First-principles data

| Crystal | Space group | System | Method | Remark | Result |
|---|---|---|---|---|---|
| titanium–vanadium neutral-atom pair in isolation | - | lowest state found, head-on (180° c.m. scattering), c.m. energies | scalar-relativistic LDA | not checked against measurements | distance of closest approach at 1 eV 1.380 Å; distance of closest approach at 3 eV 1.340 Å; distance of closest approach at 10 eV 1.243 Å; distance of closest approach at 30 eV 1.096 Å; distance of closest approach at 100 eV 0.885 Å; distance of closest approach at 300 eV 0.688 Å |
| beta-silicon carbide | - | platinum dopant on a carbon site (Pt_C), N_defect = 1E+20 cm-3, zero defect charge | r²SCAN + T-matrix and Boltzmann transport | this method missed its lab check | mean phonon-defect scattering rate at 2 THz (force-constant perturbation only) 0.13 ns⁻¹; mean phonon-defect scattering rate at 3 THz (force-constant perturbation only) 0.78 ns⁻¹; mean phonon-defect scattering rate at 4 THz (force-constant perturbation only) 3.3 ns⁻¹; mean phonon-defect scattering rate at 6 THz (force-constant perturbation only) 47 ns⁻¹; mean phonon-defect scattering rate at 8 THz (force-constant perturbation only) 160 ns⁻¹; mean phonon-defect scattering rate at 12 THz (force-constant perturbation only) 98 ns⁻¹ |
| ligand-exchange equilibrium [Ru(H2O)6]²⁺ + C2H8N2 ⇌ [Ru(C2H8N2)(H2O)4]²⁺ + 2 H2O in water | - | ligand, in any protonation state: ethylenediamine | DLPNO-CCSD(T)/CBS//B3LYP-D4 plus ωB97M-V/SMD solvation with no outer waters | the same calculation in ωB97M-V/SMD missed its lab check; the method's mean absolute error on like measurements is 9.5 log units | base-10 logarithm of the binding constant K at 25 °C 24.2 |
| elementary step SiCl2N(C(CH3)(NCH3))(CH3)* → Cl* + SiClN(C(CH3)(NCH3))(CH3)* over Si-terminated RhSi(011) (structure type MnP, b < a < c setting) | - | - | rev-vdW-DF2 | not checked against measurements | ΔE_rxn (species adsorbed separately) -0.55 eV |
| gaseous Cd(OH) | - | name: hydroxocadmium | ωB97X-D3(BJ) | - | harmonic wave number ν̃ of vibration 1 of 3 in order of increasing energy 494 cm⁻¹; harmonic wave number ν̃ of vibration 2 of 3 in order of increasing energy 715 cm⁻¹; harmonic wave number ν̃ of vibration 3 of 3 in order of increasing energy 3867 cm⁻¹ |
| amorphous Al2O3 with 7.2 OH sites per square nanometer on which Ru(dmbd)(CO)3 has released CO to leave adsorbed Ru(dmbd)(CO)2 | - | reaction Ru(dmbd)(CO)2* + H2 → Ru(dmbd)(CO)(H2)* + CO (with the co-reactant's H-H bond parted), 1.11 nm² surface unit cell | HSE06-D3(BJ)//r²SCAN+rVV10 | not checked against measurements; one patch of a glass that a learned potential made; the slab has a lower form | activation barrier from the adsorbed state 1.64 eV; ETS relative to the separated reactants 1.52 eV; ΔE_rxn (separated reactants → adsorbed products) 0.97 eV; overall energy change of reaction from isolated reactants to isolated products 1.34 eV; product desorption energy 0.37 eV |
| MgO | Fm-3m | Ga on Mg's site, charge +1, no free-carrier scattering | r²SCAN + T-matrix and Boltzmann transport | this method missed its lab check on dopants that give free carriers; the defect's scattering is probably a little low | defect density required to reduce the lattice thermal conductivity by 10% at 300 K 4.5e+19 cm⁻³; defect density required to reduce the lattice thermal conductivity by 50% at 300 K 8.1e+20 cm⁻³ |
| bare Ru(0001) | - | band of the C-H stretch of CH3 bonded to N (the highest in wavenumber of 5 such; one mode per cell) at the reacting site after the step Hf(NMe2)4 → Hf(NMe2)3* + NMe2*, 1.0 nm² cell | DFT-PBEsol | such values missed their lab check in r2SCAN+rVV10; the product may have lower forms | harmonic frequency 3022 cm⁻¹ |
| amorphous In-Ga-Zn-O (In:Ga:Zn = 2:3:1) | - | O vacancy (charge +1; the missing O was bonded to 2 Ga and 1 Zn; nearest metals Ga at 1.8 Å, Zn at 2.0 Å, In at 2.5 Å, Ga at 3.0 Å and Zn at 3.2 Å) | DFT (r2SCAN) | not checked against measurements; a learned potential made the glass; it may ionize in a larger cell; this form is never the stable one in HSE06 | square root of the second central moment of the full EPR spectrum due to In, Ga and H hyperfine interactions 90.0 mT; rms width of the whole ESR spectrum from In, Ga and H hyperfine coupling with the dominant nucleus omitted 33.2 mT; spin participation ratio (as a fraction of a cell of about 170 atoms) 0.039 |
| breaking of the germanium-germanium bond in Ge(GeH3)2F-GeH3 (a molecular model of germanium) by the HF2⁻ ion in water | - | associative pathway, 3 additional explicit waters, etchant concentration 1 mol/L | PBE0-D3(BJ)/SMD//B3LYP-D4 | this method missed its lab check; the change with temperature is unreliable; ωB97M-V's barriers for Ge and SiGe are far above those from measured etch rates | lg(k/s⁻¹) per bond from Eyring theory at 80 °C and c(etchant) = 1 mol/L -8.8 |
| exchange reaction Ir(acac)(CO)2 (g) + BH3 (g) → IrH(CO)2 (g) + BH2OC(CH3)(CHC(CH3)(O)) (g) | - | acac: acetylacetonate | PBE0-D3(BJ)//ωB97X-D3(BJ) | not checked against measurements | relative enthalpy ΔH of the singlet TS in step 2 of 2 at 298 K (separated reactants as zero) -49.4 kJ/mol |
| amorphous Ta2O5 film surface with an areal OH density of 4.7/nm² | - | MoCl5 adsorbed on a full inhibitor layer of (dimethylamino)trimethylsilane (bound by SiMe3(NMe2) + H* → SiC3H9* + C2H7N; 3.9 per nm²), less one molecule per cell,, 1.27 nm² slab cell, gas phase at 10 Pa | transition-state theory on r²SCAN+rVV10 | not checked against measurements; one patch of a glass that a learned potential made; the slab has a lower form; with estimated vibrations | log10 of the equilibrium fractional coverage by the intact molecule at 400 °C, ignoring reactions -9.7 |
| a single Ir adatom at a B step (with a triangular microfacet) of Ir(111) | - | - | DFT-PBEsol | the same calculation in r2SCAN+rVV10 missed its lab check on barriers | Ed on the upper terrace (hop mechanism) 0.405 eV; ledge diffusion barrier, hopping at the foot of the step 1.027 eV; E_hop for descent over the step (from the upper edge) 0.410 eV; Ehrlich–Schwöbel barrier via hopping (saddle-point energy at the step minus that on the terrace) -0.255 eV; Ea for step descent by exchange (initial state at the upper step edge) 0.584 eV; ES barrier for descent by exchange, E_saddle(step) − E_saddle(terrace) -0.081 eV |
| SiHN(C(CH3)(NCH3))(CH3) adsorbed on Si-terminated IrSi(011) (axes b < a < c) | - | - | rev-vdW-DF2 | - | net charge of the adsorbed species by Bader analysis 0.65 e; ΔΦ upon adsorption (1 adsorbate per 1.57 nm²) -1.22 eV; maximum harmonic vibrational wavenumber of the adsorbate 3084 cm⁻¹ |
| HCHO* dissociation to HCO* + H* on the IrAl(110) surface exposing both Al and Ir | - | - | harmonic transition-state theory on rev-vdW-DF2 | this method missed its lab check on barriers | log₁₀ of the forward rate constant kf (s⁻¹) at 200 °C 7.9; log₁₀ of the forward rate constant kf (s⁻¹) at 300 °C 8.9; log₁₀ of the forward rate constant kf (s⁻¹) at 400 °C 9.5; log10 kb (s⁻¹ per site, unit coverages) at 300 °C 2.1; log10 of the reactive sticking coefficient at 300 °C 0.0 |
| Mo native oxide, modeled as a-MoO3 with 4.1 OH/nm² | - | reaction OH* + aniline → NHPh* + H2O, 1.46 nm² surface unit cell | r²SCAN+rVV10 | this method missed its lab check on barriers; an electron probably moves on adsorption; one patch of a glass that a learned potential made; the adsorbed molecule is an ion | activation barrier from the adsorbed state 1.50 eV |
| gadolinium and scandium co-doped monoclinic HfO2 (P21/c) on 6.25% and 6.25% of cation sites respectively, with 3.12% of O sites vacant for charge compensation | - | fully relaxed Hf28Gd2Sc2O62 supercell, one special quasi-random structure | r²SCAN+rVV10 | - | angle between the a and c axes of the monoclinic cell (β) 98.9 degrees; volume/cation 34.70 Å^3 |
| bare Cu(111) | - | reaction Hf(NEtMe)4 → Hf(NEtMe)3* + NEtMe* (Hf(NEtMe)4 = tetrakis(ethylmethylamido)hafnium) at a full inhibitor layer of butanethiol (bound by BuSH → C4H9S* + ½ H2; 6.1 per nm²), less one molecule per cell,, 1.48 nm² cell, gas at 10 Pa | transition-state theory on rev-vdW-DF2//r²SCAN+rVV10 | not checked against measurements; a surface atom is drawn up, over an unknown barrier; from a constrained structure, not a true saddle; with estimated vibrations | log k (base 10, k in s⁻¹) for the surface reaction from the adsorbed state at 250 °C -24.6 |
| a free-standing (101) film of 8 cation layers cut from polar orthorhombic (Pca21) HfO2 | - | polar axis c, in-plane lattice relaxed, with areas as cut, bare, faces named by its polarization as cut | PBEsol on r²SCAN+rVV10 geometries | not checked against measurements; the film left that phase as it relaxed, and what it became depends on the search | slab energy in excess of the bulk crystal divided by the total area of both surfaces 1.133 J/m2; relative energy ΔE referenced to monoclinic P21/c bulk 381.6 meV per cation; vacuum level of the positively polarized surface relative to the negatively polarized surface -0.01 eV |
| adsorbed CNH on Si-terminated tetragonal WSi2(112) | - | - | rev-vdW-DF2 | the surface itself rearranges | net charge of the adsorbed species by Bader analysis -2.11 e; ΔΦ upon adsorption (1 adsorbate per 1.24 nm²) -0.28 eV; maximum harmonic vibrational wavenumber of the adsorbate 3339 cm⁻¹ |
| gaseous WHF4 | - | name: tetrafluorohydridotungsten | CCSD(T)//ωB97X-D3(BJ) | not checked against measurements | vertical IE 9.52 eV; adiabatic ionization energy 8.98 eV; electron affinity at the fixed neutral geometry 1.61 eV; adiabatic electron affinity Eea 2.40 eV; vertical electron detachment energy of the anion 2.92 eV |
| orthorhombic dinickel germanide | - | r2SCAN-relaxed structure, b < a < c | r²SCAN + Boltzmann transport with a constant mean free path | this method missed its lab check; the mean Hall coefficient's sign depends on the scattering that is assumed | ordinary low-field Hall coefficient RH for B ∥ a at 295 K (negative for electrons) -0.377 ×10⁻¹⁰ m³/C; ordinary Hall coefficient R0 at 295 K in a weak field parallel to b (negative for electron-like carriers) -1.91 ×10⁻¹⁰ m³/C; ordinary weak-field Hall coefficient at 295 K with the field along the c axis (negative for electron-like carriers) -0.065 ×10⁻¹⁰ m³/C; directionally averaged low-field Hall coefficient R0 at T = 295 K -0.782 ×10⁻¹⁰ m³/C |
| loss of one H atom from adsorbed SiH2 to the surface, forming SiH* and H*, on Si-terminated CoSi2(111) | - | - | harmonic transition-state theory on r²SCAN+rVV10//rev-vdW-DF2 | the same calculation in rev-vdW-DF2 missed its lab check on barriers | log₁₀ of the forward rate constant kf (s⁻¹) at 200 °C 3.5; log₁₀ of the forward rate constant kf (s⁻¹) at 300 °C 5.2; log₁₀ of the forward rate constant kf (s⁻¹) at 400 °C 6.3; log10 kb (s⁻¹ per site, unit coverages) at 300 °C 0.8 |
| an isolated pair of neutral Rh and Tl atoms | - | lowest electronic state found, spin-unrestricted | scalar-relativistic r²SCAN | - | net number of unpaired electrons at 1 Å 2; net number of unpaired electrons at 1.2 Å 2; net number of unpaired electrons at 1.3 Å 0.00; net number of unpaired electrons at 1.4 Å 0.00; net number of unpaired electrons at 1.5 Å 0.00; net number of unpaired electrons at 1.6 Å 0.00 |
| Ta | Im-3m | under a constant hydrostatic pressure of 4 GPa, in tension along [111], other stresses relaxed, stress and strain counted from the hydrostatic state | DFT (r2SCAN) | the structure may change to another form before the highest stress; past the first instability in r2SCAN | stiffness of the softest long-wavelength acoustic mode at a tensile strain of 22.5% 15.5 GPa; stiffness of the softest long-wavelength acoustic mode at a tensile strain of 25% 9.9 GPa; stiffness of the softest long-wavelength acoustic mode at a tensile strain of 27.5% 2.9 GPa; stiffness of the softest long-wavelength acoustic mode at a tensile strain of 32.5% -11.6 GPa |
| bare Ag(111) | - | ordered monolayer of the thiol C10H5F17S (R-SH → RS* + ½ H2, R = 1H,1H,2H,2H-perfluorodecyl), 2.78 molecules per nm², 1 per cell | rev-vdW-DF2 | not checked against measurements | work function of the bare surface 4.77 eV |
| H-terminated InN(0001) | - | reaction GaCH3(g) + H* → GaH(CH3)* (insertion in a surface bond) at a surface In atom, 75% H coverage of the top-layer atoms, lateral cell area 1.30 nm² | r²SCAN+rVV10 | - | ZPE contribution to the surface reaction barrier Ea, referenced to the adsorbed reactant -0.02 eV; ZPE(TS) − ZPE(separated reactants) 0.10 eV; zero-point correction to E_ads before reaction 0.12 eV; ΔZPE of reaction (separated reactants → product) 0.10 eV |
| xenon–mercury neutral-atom pair in isolation | - | lowest state found, head-on (180° c.m. scattering), c.m. energies | scalar-relativistic MP2 | not checked against measurements | distance of closest approach at 1000 eV 0.785 Å; distance of closest approach at 3000 eV 0.576 Å |
| aqueous cleavage of the Hf-O bond of Hf(OH)3-OTi(OH)3 (a cluster model of doped or mixed HfO2) by H2O2 (keeping its O-O bond) | - | 3 additional explicit water molecules, 1 M etchant, pathway in which the metal first binds the incoming group | LC-ωPBE-D3(BJ)/SMD//B3LYP-D4 | this method missed its lab check; includes the metal's uptake of water; the metal may hold too few waters; forms with a further bridge, which can be much lower, were left out | reactant-complex free energy at 25 °C, referenced to the free reactants -54.9 kJ/mol; free energy of TS1 with respect to the isolated reactants at 25 °C (Hf–O formation with 2 H transfers) -0.7 kJ/mol; free-energy difference at 25 °C (first intermediate, with the bond intact and a non-water entering group attached to the metal, minus separated reactants) -54.7 kJ/mol; G(TS2) − G(separated reactants) at 25 °C (TS2: Hf–O formation + 2 H transfers) -11.4 kJ/mol; Gibbs energy of the 2nd intermediate with respect to the infinitely separated reactants at 25 °C (bond retained, new group other than water coordinated to the metal) -41.4 kJ/mol; relative Gibbs energy of TS3 (Hf-O scission, 25 °C, separated reactants = 0) 8.3 kJ/mol |
| bare Mo(110) slab | - | reaction Hf(MeCp)2Me(OMe) → Hf(MeCp)2(OMe)* + Me* (Hf(MeCp)2Me(OMe) = methoxo(methyl)bis(methylcyclopentadienyl)hafnium), 1.12 nm² slab cell, gas phase at 10 Pa | transition-state theory on optB88-vdW//r²SCAN+rVV10 | r2SCAN+rVV10 missed its lab check on sticking probabilities; crowded by its periodic images; the adsorbed molecule has a nearly broken bond; with estimated vibrations | Arrhenius Ea of the reaction from the adsorbed state at 250 °C 0.89 eV; log k (base 10, k in s⁻¹) for the surface reaction from the adsorbed state at 250 °C 3.9 |
| AlOF in the amorphous phase | - | reaction Al(hfac)2* + F* + Hhfac(g) → Al(hfac)3* + HF(g) at a top Al atom (originally bonded to 4 F and 2 O), for a reconstructed variant of the surface, lateral cell area 1.39 nm² | rev-vdW-DF2//r²SCAN+rVV10 | not checked against measurements; a state may be metastable; crowded by its periodic images; one site of one small amorphous model | ΔE_rxn for the ligand-uptake step 1.06 eV |
| reaction Mo(C6H6)2* → Mo(cyclo[CCHCHCHCHCH])(C6H6)* + H* on Si-terminated Mo3Si(110) | - | - | RPBE//rev-vdW-DF2 | this method puts whole depositions too far uphill | ΔE_rxn (species adsorbed separately) -0.58 eV |